Computed values

According to DFT (PBEsol), a (10-10)-oriented slab of Ba2LaAg6 (approximately 7 Å in thickness, {11-20}-oriented in the parent hexagonal frame, cadmium in place of the outermost silver) has an electron work function of 3.22 eV.

According to r²SCAN+rVV10, the CoPdSi (1 0 0) surface (P4/nmm, tetragonal) (7.0 Å thin film) has an electron work function of 4.84 eV.